DFT results

Formula; Symmetry; System; Functional; Result; measured
ZnSrBaO2Br2; Cm; -; r2SCAN meta-GGA; "ρ_calc 4.854 g/cm3; mean NN distance 2.399 Å; cell length a 11.66 Å; b lattice parameter 4.125 Å; c-axis lattice parameter 8.064 Å; β angle of the conventional unit cell 121.7 deg"; -
MgLi2GeSeS3; P1; -; r2SCAN meta-GGA; "ρ_calc 2.730 g/cm3; mean NN distance 2.324 Å; cell length a 5.686 Å; b lattice parameter 5.729 Å; c-axis lattice parameter 6.663 Å; average distance d_avg from S to the 4 nearest atoms 2.398 Å"; -
Mg2Ba2Te3Se; Pm; -; r2SCAN meta-GGA; "ρ_calc 5.014 g/cm3; mean NN distance 3.034 Å; cell length a 7.686 Å; b lattice parameter 4.427 Å; c-axis lattice parameter 8.056 Å; β angle of the conventional unit cell 108.5 deg"; -
In2Ca3Ge; Cmmm; -; r2SCAN meta-GGA; "ρ_calc 4.376 g/cm3; mean NN distance 3.139 Å; cell length a 5.273 Å; b lattice parameter 17.09 Å; c-axis lattice parameter 3.557 Å; average Ge-site bond length (14 nearest neighbors) 3.487 Å"; -
In2Al3N4Sb; Cm; -; r2SCAN meta-GGA; "ρ_calc 5.462 g/cm3; mean NN distance 2.021 Å; cell length a 11.10 Å; b lattice parameter 3.439 Å; c-axis lattice parameter 8.703 Å; β angle of the conventional unit cell 116.7 deg"; -
Al2GaN3; Immm; -; r2SCAN meta-GGA; "ρ_calc 5.315 g/cm3; mean NN distance 2.025 Å; cell length a 2.900 Å; b lattice parameter 4.102 Å; c-axis lattice parameter 8.706 Å; average N-site bond length (6 nearest neighbors) 2.051 Å"; -
AlInO3; Pm-3m; -; r2SCAN meta-GGA; "ρ_calc 6.397 g/cm3; mean NN distance 1.985 Å; cell length a 3.666 Å; average In-site bond length (12 nearest neighbors) 2.592 Å"; -
H2AlI5; P1; -; HSE06+D3; "ρ_calc 3.534 g/cm3; mean NN distance 2.048 Å; cell length a 6.128 Å; b lattice parameter 7.671 Å; c-axis lattice parameter 7.635 Å; average first-shell bond length around the I site 2.230 Å"; -
Cs3OI; Pm-3m; -; DFT (PBEsol); "ρ_calc 4.589 g/cm3; mean NN distance 3.145 Å; cell length a 5.809 Å; average Cs-site bond length (2 nearest neighbors) 2.904 Å"; -
AuLu2Hf; P4/mmm; -; r2SCAN meta-GGA; "ρ_calc 12.93 g/cm3; mean NN distance 3.095 Å; cell length a 3.338 Å; c-axis lattice parameter 8.363 Å; average Lu-site bond length (12 nearest neighbors) 3.217 Å"; -
CSi3; R3m; -; r2SCAN meta-GGA; "ρ_calc 2.712 g/cm3; mean NN distance 2.040 Å; cell length a 3.418 Å; c-axis lattice parameter 34.96 Å; average C-site bond length (4 nearest neighbors) 2.014 Å"; -
KNa2CuO2; I4/mmm; -; DFT (PBEsol); "ρ_calc 3.084 g/cm3; mean NN distance 2.135 Å; cell length a 4.642 Å; c-axis lattice parameter 9.026 Å; average K-site bond length (22 nearest neighbors) 3.380 Å"; -
Be4CsAs3; P4/mmm; -; r2SCAN meta-GGA; "ρ_calc 4.324 g/cm3; mean NN distance 2.456 Å; cell length a 3.811 Å; c-axis lattice parameter 10.41 Å; average Be-site bond length (9 nearest neighbors) 2.559 Å"; -
W3HfS6Te2; P3m1; -; r2SCAN+D3(BJ); "ρ_calc 7.933 g/cm3; mean NN distance 2.497 Å; cell length a 3.341 Å; average W-site bond length (6 nearest neighbors) 2.526 Å"; -
Cd2Li2Na2Se3S; C2; -; r2SCAN meta-GGA; "ρ_calc 3.898 g/cm3; mean NN distance 2.725 Å; cell length a 5.882 Å; b lattice parameter 13.63 Å; c-axis lattice parameter 5.885 Å; β angle of the conventional unit cell 90.02 deg"; -
Ag2SrSiSTe3; Cm; -; HSE06 hybrid DFT; "ρ_calc 5.182 g/cm3; mean NN distance 2.488 Å; cell length a 9.597 Å; b lattice parameter 9.986 Å; c-axis lattice parameter 6.769 Å; β angle of the conventional unit cell 132.5 deg"; -
GaNaRb2I4; P2/m; -; r2SCAN meta-GGA; "ρ_calc 3.776 g/cm3; mean NN distance 3.406 Å; cell length a 8.509 Å; b lattice parameter 4.896 Å; c-axis lattice parameter 8.615 Å; β angle of the conventional unit cell 109.1 deg"; -
TaO (tantalum monoxide); P4/nmm; -; DFT (PBEsol); "ρ_calc 14.50 g/cm3; mean NN distance 2.183 Å; cell length a 2.845 Å; c-axis lattice parameter 5.571 Å; average Ta-site bond length (6 nearest neighbors) 2.325 Å"; -
Sn2Rh3Y; P6mm; -; r2SCAN meta-GGA; "ρ_calc 8.947 g/cm3; mean NN distance 2.708 Å; cell length a 5.678 Å; c-axis lattice parameter 4.221 Å; average Y-site bond length (6 nearest neighbors) 2.958 Å"; -
beta-magnesium silicide; -; biaxial ε∥ = +1%, (110) plane; r2SCAN meta-GGA; "ρ_calc 1.978 g/cm3; mean NN distance 2.744 Å; d_min(Mg–first shell) 2.744 Å; distance from Mg to its farthest first-shell neighbor 2.766 Å; out-of-plane strain normal to (110) -0.378 %"; unstrained Mg2Si (Fm-3m): density = 1.95 g/cm³
Ni2Cu3Ru; P3m1; -; r2SCAN meta-GGA; "ρ_calc 9.655 g/cm3; mean NN distance 2.495 Å; cell length a 2.550 Å; c-axis lattice parameter 12.49 Å; average Cu-site bond length (12 nearest neighbors) 2.560 Å"; -
HfCaP; P4/nmm; -; r2SCAN meta-GGA; "ρ_calc 6.394 g/cm3; mean NN distance 2.871 Å; cell length a 4.089 Å; c-axis lattice parameter 7.753 Å; average Hf-site bond length (8 nearest neighbors) 2.849 Å"; -
In2Mg2IBr3Cl2; Fmmm; -; HSE06 hybrid DFT; "ρ_calc 4.033 g/cm3; mean NN distance 2.799 Å; cell length a 9.733 Å; b lattice parameter 10.71 Å; c-axis lattice parameter 11.31 Å; average distance d_avg from Br to the 2 nearest atoms 2.692 Å"; -
LaSc2NS2; P-3m1; -; r2SCAN meta-GGA; "ρ_calc 4.859 g/cm3; mean NN distance 2.526 Å; cell length a 3.522 Å; c-axis lattice parameter 9.764 Å; average S-site bond length (3 nearest neighbors) 2.576 Å"; -
Ir2Si; P-62m; -; r2SCAN meta-GGA; "ρ_calc 16.43 g/cm3; mean NN distance 2.355 Å; cell length a 6.177 Å; c-axis lattice parameter 3.786 Å; average first-shell bond length around the Ir site 2.659 Å"; Ir2Si (Pnma): density = 17.066 g/cm³ (X-ray)
HfTaSe2Te2; P2/m; -; r2SCAN+D3(BJ); "ρ_calc 8.176 g/cm3; mean NN distance 2.683 Å; cell length a 6.430 Å; b lattice parameter 3.695 Å; c-axis lattice parameter 6.614 Å; β angle of the conventional unit cell 93.09 deg"; -
Ga2In3B2N7; R3m; -; r2SCAN meta-GGA; "ρ_calc 6.178 g/cm3; mean NN distance 1.815 Å; cell length a 3.188 Å; c-axis lattice parameter 55.30 Å; average first-shell bond length around the N site 1.938 Å"; -
ThAgLiCs2O4; Cm; -; HSE06 hybrid DFT; "ρ_calc 6.432 g/cm3; mean NN distance 2.263 Å; cell length a 13.30 Å; b lattice parameter 3.745 Å; c-axis lattice parameter 8.399 Å; β angle of the conventional unit cell 123.4 deg"; -
PdK2S2; Cmc21; -; r2SCAN meta-GGA; "ρ_calc 3.317 g/cm3; mean NN distance 2.700 Å; cell length a 3.625 Å; b lattice parameter 11.57 Å; c-axis lattice parameter 11.87 Å; average first-shell bond length around the K site 3.293 Å"; -
SnAgIrHf; I-4m2; -; r2SCAN meta-GGA; "ρ_calc 13.81 g/cm3; mean NN distance 2.862 Å; cell length a 4.527 Å; c-axis lattice parameter 7.008 Å; average Ag-site bond length (12 nearest neighbors) 2.975 Å"; -
Ti3C2N; P-3m1; -; DFT (PBEsol); "ρ_calc 5.186 g/cm3; mean NN distance 2.121 Å; cell length a 3.014 Å; c-axis lattice parameter 7.391 Å; average Ti-site bond length (6 nearest neighbors) 2.132 Å"; -
Hg7S4Te3; R3m; -; r2SCAN meta-GGA; "ρ_calc 7.604 g/cm3; mean NN distance 2.653 Å; cell length a 4.384 Å; c-axis lattice parameter 75.38 Å; average Hg-site bond length (4 nearest neighbors) 2.694 Å"; -